DFT results

With PBEsol, we obtain for KYIn2I3Cl3 (P1) (remark: doubtful: the cell and its end members may not have kept one structure) an energy of mixing ΔE_mix (reference states: KYIn2Cl6 and KYIn2I6, both in space group R3) of -1.576 meV/atom.